Simulation summary

- Mn2PtPd (space group Pmmm), (110) surface, 8.9 Å film: GGA-PBEsol (remark: not the ground state) electronic density of states near the Fermi level (within about 0.2 eV) 0.456 states/eV per atom, spin polarisation near the Fermi level -13.48 %
- orthorhombic AgZn₄ (space group Immm, #71), (001)-oriented surface, t_film = 13.6 Å: DFT-LDA electronic density of states near the Fermi level (within about 0.2 eV) 0.315 states/eV per atom
- Ca₂Sn₂AsP, (110) film, approx. thickness 12 Å, Ba instead of the outermost Ca: HISS+SOC electronic density of states near the Fermi level (within about 0.2 eV) 0.213 states/eV per atom
- CaPtCuGa2 (space group I-4m2): vdW-DF-cx electronic density of states near the Fermi level (within about 0.2 eV) 0.489 states/eV per atom
- Sr2LaTe3 (space group P-3m1), (11-20) surface, 9.2 Å film: GGA-PBEsol electronic density of states near the Fermi level (within about 0.2 eV) 0.370 states/eV per atom
- Ba3Rh (space group Cmcm), (100) surface, 10.6 Å film: r²SCAN electronic density of states near the Fermi level (within about 0.2 eV) 0.903 states/eV per atom
- orthorhombic SrPd₂Sb (space group Pnma, #62), (100)-oriented surface, t_film = 3.9 Å: r²SCAN electronic density of states near the Fermi level (within about 0.2 eV) 0.930 states/eV per atom
- tetragonal NbPt₃Al₂ (space group P4/mmm, #123), (110)-oriented surface, t_film = 8.0 Å: EV93 electronic density of states near the Fermi level (within about 0.2 eV) 0.587 states/eV per atom
- orthorhombic La₂Ni₂Ga (space group Cmmm, #65): optB88-vdW electronic density of states near the Fermi level (within about 0.2 eV) 0.737 states/eV per atom
- tetragonal HfTaN (space group P4/nmm, #129), (100)-oriented surface, t_film = 8.2 Å: r²SCAN+D3(BJ)+SOC electronic density of states near the Fermi level (within about 0.2 eV) 0.624 states/eV per atom
- In₅P₂Sb₃, (010) film, thickness ≈ 9 Å, indices referred to the ordered cell, Al substituted for the outermost In: GGA-PBEsol electronic density of states near the Fermi level (within about 0.2 eV) 0.492 states/eV per atom
- monoclinic NiAuSn₄ (space group P2₁/c, #14), (001)-oriented surface, t_film = 13.2 Å: r²SCAN (remark: doubtful) electronic density of states near the Fermi level (within about 0.2 eV) 0.522 states/eV per atom
- tetragonal Au₂Cu (space group I4/mmm, #139), (001)-oriented surface, t_film = 11.0 Å: AM05 electronic density of states near the Fermi level (within about 0.2 eV) 0.257 states/eV per atom
- monoclinic Ti₂Sn₃SSe₉ (space group Cm, #8), sheet, 1-layer-thick film: rVV10 electronic density of states near the Fermi level (within about 0.2 eV) 0.200 states/eV per atom
- C49 titanium disilicide (space group Cmcm, #63), (110)-oriented surface, t_film = 17.0 Å: rev-vdW-DF2 electronic density of states near the Fermi level (within about 0.2 eV) 0.386 states/eV per atom
- rhombohedral LaYGeSe (space group R3m, #160): WC electronic density of states near the Fermi level (within about 0.2 eV) 0.272 states/eV per atom, ⟨vF⟩ 3.600 10⁵ m/s
- tetragonal Ca₃Ag₂ (space group P4/mbm, #127), (100)-oriented surface, t_film = 16.0 Å: vdW-DF-cx (remark: doubtful) electronic density of states near the Fermi level (within about 0.2 eV) 0.680 states/eV per atom
- orthorhombic CaAuGa (space group Imm2, #44): GGA-PBEsol electronic density of states near the Fermi level (within about 0.2 eV) 0.482 states/eV per atom
- tetragonal CaZn₃Ga (space group I4mm, #107): r²SCAN electronic density of states near the Fermi level (within about 0.2 eV) 0.387 states/eV per atom
- monoclinic Pd₃Au₄Cu (space group C2/m, #12), (010)-oriented surface, t_film = 10.0 Å: HSE (remark: doubtful) electronic density of states near the Fermi level (within about 0.2 eV) 0.207 states/eV per atom
- Fe2Ge (space group P-62m), (10-10) surface, 5.7 Å film: GGA-PBEsol electronic density of states near the Fermi level (within about 0.2 eV) 0.930 states/eV per atom, spin polarisation near the Fermi level -54.74 %, maximum site-projected spin moment 2.501 Bohr magnetons
- monoclinic yttrium monocarbide (space group C2/m, #12), (010)-oriented surface, t_film = 5.2 Å: GGA-PBEsol electronic density of states near the Fermi level (within about 0.2 eV) 0.701 states/eV per atom
- hexagonal Pd₃Cu (space group P6₃/mmc, #194), (0001)-oriented surface, t_film = 6.7 Å: HSE (remark: doubtful) electronic density of states near the Fermi level (within about 0.2 eV) 0.562 states/eV per atom
- orthorhombic Sc₂Ru₃In (space group Cmmm, #65): HSE electronic density of states near the Fermi level (within about 0.2 eV) 0.553 states/eV per atom
- Ag3Cu7 (space group P4/mmm), (101) surface, 11.2 Å film: HSE (remark: doubtful) electronic density of states near the Fermi level (within about 0.2 eV) 0.229 states/eV per atom
- LaPdAuGe2, (100) film, about 9 Å thick (on the ordered crystal's own axes): BLYP electronic density of states near the Fermi level (within about 0.2 eV) 0.650 states/eV per atom
- rhombohedral VTlF₂ (space group R3̄m, #166), (112̄0)-oriented surface, t_film = 8.2 Å: GGA-PBEsol (remark: doubtful) electronic density of states near the Fermi level (within about 0.2 eV) 0.385 states/eV per atom
- TaNi₂P₂, (11-20) film, thickness ≈ 15 Å, indices referred to the ordered cell, Pt substituted for the outermost Ni: GGA-PBEsol electronic density of states near the Fermi level (within about 0.2 eV) 0.561 states/eV per atom
- hexagonal CoPdNi₂ (space group P6̄m2, #187), (112̄0)-oriented surface, t_film = 7.7 Å: BEEF-vdW electronic density of states near the Fermi level (within about 0.2 eV) 1.312 states/eV per atom, spin polarisation near the Fermi level -74.00 %, maximum site-projected spin moment 1.954 Bohr magnetons
- tetragonal CeC2 (space group I4/mmm): GGA-PBEsol (remark: doubtful: the average over energy may be far from the value at the Fermi level itself, and can even change the other way) electronic density of states near the Fermi level (within about 0.2 eV) 1.353 states/eV per atom
- tetragonal CaY₂Cu (space group P4/mmm, #123): r²SCAN+SOC electronic density of states near the Fermi level (within about 0.2 eV) 0.942 states/eV per atom, ⟨vF⟩ 2.916 10⁵ m/s
- tetragonal NbNi₂Si₂ (space group I4/mmm, #139), (100)-oriented surface, t_film = 3.6 Å: r²SCAN electronic density of states near the Fermi level (within about 0.2 eV) 0.936 states/eV per atom